DFT results

orthorhombic Sr(OH)2·H2O (space group Pmc2_1, #26) was studied in HSE, where its calculated Eg^dir equals 6.36 eV.
CdAu2I4 (space group I41/a) was studied in GGA-PBE, where its calculated Eg^dir equals 3.25 eV.
monoclinic Hg3Te2S (space group C2, #5) was studied in HSE, where its calculated Eg^dir equals 1.29 eV.
monoclinic vanadium dioxide (VO2) (space group P2_1/c, #14) was studied in HSE, where its calculated Eg^dir equals 2.17 eV and its mass density equals 4.19 g/cm^3. As measured, VO2 (P21/c) has a density of 4.65 g/cm³ (monoclinic, X-ray density).